DFT results

r²SCAN run on MgCd₂O₃ [No. 36] finished: electron mass (along a) = 0.24 m_e, electron mass (along b) = 0.24 m_e, electron mass (along c) = 0.26 m_e
r2SCAN shifted to the HSE06 gap run on Ag₃ZnF₈ [No. 8] finished: refractive index at long wavelengths = 2.13, electronic permittivity = 4.53, refractive index at 589 nm = 2.82, birefringence at long wavelengths = 0.841, birefringence at 589 nm = 1.664, onset of direct absorption at 1 per μm = 2.26 eV
r2SCAN+U run on SrFeIrO₆ [No. 149] finished: hole mass (in the ab plane) = 24 m_e, hole mass (along c) = 24 m_e
r2SCAN+rVV10 run on VWSe₄ [No. 187] finished: nearest neighbours (V–Se) = 2.49 Å, nearest neighbours (W–Se) = 2.53 Å
r²SCAN run on CaAl₂As₂ [No. 166] finished: shear modulus = 44.2 GPa, Young's modulus = 108 GPa, Poisson ratio = 0.22, density = 3.48 g/cm³, hydrostatic bulk modulus = 63.9 GPa, universal anisotropy index = 0.48
r²SCAN run on Zr₂₀Ge₁₃ [No. 10] finished: electrons per atom (filled shells, Zr 4d) = 3.1, band centre from the Fermi level (filled shells, Zr 4d) = -1.85 eV, electrons per atom (filled shells, Ge 4s) = 1.3, band centre from the Fermi level (filled shells, Ge 4s) = -8.83 eV, electrons per atom (filled shells, Ge 4p) = 3.0, band centre from the Fermi level (filled shells, Ge 4p) = -2.74 eV
r²SCAN run on Sc₆C₂NS₂ [No. 12] finished: unscreened plasma energy of free electrons = 2.67 eV, least unscreened plasma energy over polarisations = 2.25 eV, lowest plasmon = 12.51 eV, sunlight absorbed by an opaque piece = 64 %, daylight through a 10 nm film = 41 %, width of hyperbolic range = 0.00 eV
r²SCAN run on Li₄Ba [No. 194] finished: interband ε2 (3 eV) = 1.1, interband ε2 (5 eV) = 0.77
r²SCAN run on LiPd2Pb [Fm-3m] finished: unscreened plasma energy of free electrons = 6.91 eV, lowest plasmon = 6.97 eV, plasmonic quality −ε1/ε2 at 633 nm = 1.2, sunlight absorbed by an opaque piece = 30 %, daylight through a 10 nm film = 54 %, mean interband ε2 from 800 to 2500 nm = 18
r2SCAN+U run on CsLiUBr₆ [No. 163] finished: energy of formation = -1.8 eV per atom
r²SCAN run on CsAgTc2O8 [C2/m] finished: mean electron mass = 4.70 electron masses
r²SCAN run on SrPtGa₃ [No. 107] finished: elastic constant (C11) = 121 GPa, elastic constant (C12) = 35.1 GPa, elastic constant (C13) = 66.9 GPa, elastic constant (C33) = 132 GPa, elastic constant (C44) = 36.7 GPa, elastic constant (C66) = 28.1 GPa
r²SCAN run on Ca2RhGe2 [C2/m] finished: mean Bader basin volume (Ca) = 14.4 Å³, mean Bader basin volume (Rh) = 23.8 Å³, mean Bader basin volume (Ge) = 27.4 Å³
r²SCAN run on DyCo₅P₃ [No. 62] finished: nearest neighbours (Co–P) = 2.13 Å, nearest neighbours (Dy–P) = 2.77 Å
r²SCAN run on NdRh₂B₂C [No. 139] finished: bulk modulus = 207 GPa
r2SCAN+rVV10 run on Co₂Te₃Se [No. 12] finished: states at the Fermi level per eV per atom of its element (Co 3d) = 0.59, states at the Fermi level per eV per atom of its element (Te 5s) = 0.014, states at the Fermi level per eV per atom of its element (Te 5p) = 0.40, states at the Fermi level per eV per atom of its element (Se 4p) = 0.43
r²SCAN run on La₂Au₄Al₃Si [No. 115] finished: reflectance (450 nm) = 52 %, reflectance (550 nm) = 55 %, reflectance (633 nm) = 50 %, reflectance (650 nm) = 50 %
r²SCAN run on TaNiRhPt [No. 119] finished: shear modulus = 114 GPa, Young's modulus = 300 GPa, Poisson ratio = 0.31, density = 15.8 g/cm³, hydrostatic bulk modulus = 270 GPa, universal anisotropy index = 0.67
r²SCAN run on Y₆P₅S [No. 12] finished: unscreened plasma energy of free electrons = 3.48 eV, lowest plasmon = 1.07 eV, width of clear window above plasmon = 0.51 eV, sunlight absorbed by an opaque piece = 64 %, daylight through a 10 nm film = 45 %, width of hyperbolic range = 0.00 eV
r²SCAN run on Sc₂Mg₃In [No. 69] finished: field gradient Vzz (In) = 8.40 ×10²¹ V/m², field gradient's asymmetry (In) = 0.37, quadrupole coupling size (In) = 157 MHz, highest NQR line (In) = 25.8 MHz
r²SCAN run on LaNb₂Ge₂ [No. 139] finished: interband ε2 (3 eV) = 20, interband ε2 (5 eV) = 9.1
r2SCAN+rVV10 run on HgBiSb [P21/m] finished: states at the Fermi level = 0.19 per eV per atom
r2SCAN shifted to the HSE06 gap with spin–orbit coupling run on TiS₂I₂ [No. 12] finished: refractive index at 589 nm (along b) = 2.65, refractive index at 589 nm (at 42° from c) = 2.66, refractive index at 589 nm (at 22° from a) = 3.03
r2SCAN+U shifted to the HSE06 gap run on Sr₄VMoO₈ [No. 12] finished: refractive index at long wavelengths = 2.40, electronic permittivity = 5.77, birefringence at long wavelengths = 0.770, birefringence at 589 nm = 0.744, onset of direct absorption at 1 per μm = 1.81 eV, calculated onset above band gap = 0.01 eV